At the GGA-PBE level, ordered W₀.₅Mo₀.₅Zn₆ (R3̄m) shows a largest spin moment on one atom of 0.131 μB.

At the GGA-PBE level, eta-Hf₃N₂ (R3̄m) (uniaxial strain ∥ [0001]: -1%) shows a volume of 14 Å³ per atom.